First-principles data

We ran DFT (r2SCAN) on CoNiBeSi (space group F-43m) and found that its bulk modulus is 219 GPa.

When DyOs3B2 (space group P6/mmm) is calculated with DFT (r2SCAN), the bulk modulus is 275 GPa.

When Tl4SrI6 (space group P4/mnc) is calculated with r2SCAN+rVV10, the bulk modulus is 17 GPa.

When ZnCN2 (zinc carbodiimide) (space group R-3m) is calculated with r2SCAN+rVV10, the bulk modulus is 129 GPa.